Calculated properties

* a-InGaZnO4 (cooling rate 3 K/ps), O atom (bonded to 1 In and 3 Ga at 1.84 to 2.33 Å), defect-free, quenched sample 8: LAK on r2SCAN geometries (remark: such values missed their lab check; a learned potential made the glass) oxygen-17 quadrupolar coupling C_Q 3.31 MHz